{"compound": "rhombohedral Bi2NiAlO6", "space_group": "R3", "method": "r2SCAN+U", "electron band mass [m_e]": 3.60}
{"compound": "BaAs", "space_group": "C2/m", "method": "r2SCAN+rVV10", "electron band mass [m_e]": 0.69}
{"compound": "monoclinic YZr5P6", "space_group": "C2/m", "method": "r2SCAN", "remark": "metallic, and in good metals electrons carry most of the heat", "ratio of bulk to shear moduli (K/G)": 1.67, "longitudinal elastic wave velocity (vl) [km/s]": 6.71, "vt [km/s]": 3.87, "vm [km/s]": 4.30, "Debye temperature [K]": 478, "minimum lattice thermal conductivity [W/(m K)]": 1.1}
{"compound": "trigonal BaCaTc2O8", "space_group": "P-3m1", "method": "r2SCAN", "conduction-band density-of-states effective mass [m_e]": 7.0, "NC (300 K) [per cm³]": 4.7e+20, "energy separation to the next conduction band of the same spin [eV]": 0.39, "mh [m_e]": 8.8, "effective hole mass for density of states calculations [m_e]": 13, "effective density of states at the valence band edge at 300 K [per cm³]": 1.2e+21}